Simulation summary

Calculations on orthorhombic TaNi₅ (Cmmm) with r²SCAN yield a shear modulus μ of 98 GPa and a modulus of elasticity in tension of 258 GPa.

Calculations on CoMo17N36 (R3m) with r²SCAN yield a shear modulus μ of 200 GPa and a modulus of elasticity in tension of 502 GPa.